Simulation summary

crystal; space group; system; method; remark; highest phonon wavenumber at q = 0 (without LO–TO splitting) [cm^-1]
TaVN2; Pmm2; -3% uniaxial strain along [100]; PET-OMAD-S (machine-learned potential); without LO-TO splitting; 638